DFT results

vanadium nitride (VN) (space group P-6m2, no. 187), Cl in an interstitial position (Cl_{i}), Cl kicks out one N and occupies its site, HCl and H2 partial pressures of 1 bar each, neglecting compound formation / RPBE on rescaled r2SCAN geometries (remark: not checked against measurements; the lowest interstitial has a host atom off its site, which may take a high barrier to reach; in the undisturbed crystal it would dissolve less, bind to vacancies much more strongly and perhaps move faster; the small cell strains the interstitial, raising its energy) / log10 of the chlorine solubility (atoms per host atom) at 100 °C -131.2 / log10 of the chlorine solubility (atoms per host atom) at 400 °C -75.0 / log10 of the chlorine solubility (atoms per host atom) at 800 °C -48.9
anion-doped polar o-Hf0.5Zr0.5O2 with 3.12% of the anion sites occupied by N and 1.56% of the O sites vacant as charge compensation, (001)-oriented film at -2% epitaxial strain, biaxial, one Hf16Zr16O61N2 special quasirandom structure, uniform switching in which polar layers become spacers and vice versa / PBEsol (remark: the same calculation in r2SCAN+rVV10 missed its lab check; real films switch at far lower fields) / intrinsic coercive field for forward switching, from the steepest slope of the energy path 12.0 MV/cm / intrinsic Ec from the steepest slope of the path (backward) 8.3 MV/cm
interstitial F in amorphous Ga-Zn oxide (Ga:Zn = 2:1) / HSE06 (relaxed in HSE06) (remark: a learned potential made the glass; not checked against measurements; a lower hop is often missed; one hop doesn't show how mobile it is) / SD of the lowest hop barrier over sites, F hopping at charge -1 0.35 eV
amorphous InZnO_x (In/Zn = 5/1), 60 In atoms, defect-free, melt-quenched sample 3 / r2SCAN (remark: such values missed their lab check, which had only other elements; a learned potential made the glass) / mean absolute C_Q(¹¹⁵In) (all sites) 210 MHz / mean abs(C_Q) of ¹¹⁵In (28 sites, In–O CN = 5) 213 MHz / mean abs(C_Q) of ¹¹⁵In (30 sites, In–O CN = 6) 203 MHz
Os-Al compound Os2Al3 (space group I4/mmm, no. 139), O at a vacancy of Os near Os on Al's site, replacing one 4e Al atom / r2SCAN + defect scattering theory (remark: not checked against measurements; spin-orbit coupling would change it) / direction-averaged residual resistivity per atomic percent in the dilute limit 82.3 μΩ cm per at.% / specific residual resistivity along the a axis (dilute limit) 44.1 μΩ cm per at.% / dilute-limit defect resistivity per at.% for current along c 159 μΩ cm per at.%
the aqueous cleavage of the In-O bond of In(OH)2(H2O)-OZn(OH)(H2O)2 (a cluster model of an oxide of In, Ga, Zn or Sn, such as IGZO or ITO) by HCl, 3 further explicit waters, etchant at 1 mol/L, its parts already together, a path on which the metal first binds the new group / r2SCAN-D4/SMD//B3LYP-D4 (remark: this method missed its lab check; the change with temperature is unreliable; the metal has fewer neighbors than in many solids, so may react far more easily than its film; the metal may hold too few waters; ωB97M-V's barriers on metals are below measured ones; forms with a further bridge, which can be much lower, were left out) / log10 of the pseudo-first-order Eyring rate constant per bond in s⁻¹ at 80 °C and 1 mol/L preassociated etchant 8.4
reactant-side complex (gas-phase ligand exchange, MoOF4 + Zn(C2H5)2 → MoO(C2H5)F3 + Zn(C2H5)F), 2S+1 = 1 / ωB97X-D3(BJ) / ΔS with respect to the free reactants at 298 K and 1 bar -166.2 J/(mol K) / sum of Hirshfeld atomic charges Σq over the fragment from reactant 1 0.00 e
interstitial H near the interface of HfO2 on Si(001), 0.6 Å into the amorphous HfO2 from interface 2, the lower (001) face of Si against HfO2, bonded to 1 O at charge +1, bonded to 1 Si at charge -1 / HISS (remark: one site in one model; shallow levels aren't counted) / ground-state charge state in the p-type limit (EF at the Si VBM) 1 e / thermodynamically stable charge state for EF at the Si CBM -1 e